{"formula": "FeCu3C6N6", "sg": "P-31m, no. 162", "xc": "SCAN", "remark": "doubtful: it includes the strain energy of another functional's geometry", "ΔH_f [eV per atom]": 0.27}